{"compound": "Pb2CdTeO6", "space_group": "R-3", "method": "HSE06 with spin-orbit coupling", "valley splitting energy at the top of the valence band with the HSE06 hybrid functional [meV]": 0.000}
{"compound": "GaTe4(NH2)", "space_group": "No. 1", "method": "HSE06 with spin-orbit coupling", "valley splitting energy at the top of the valence band with the HSE06 hybrid functional [meV]": 147, "direct–fundamental bandgap difference ΔEg in HSE06 with SOC [eV]": 0.27}
{"compound": "Os3GaSiP", "space_group": "P212121", "method": "HSE06 with spin-orbit coupling", "valley splitting energy at the top of the valence band with the HSE06 hybrid functional [meV]": 360, "direct–fundamental bandgap difference ΔEg in HSE06 with SOC [eV]": 0.01}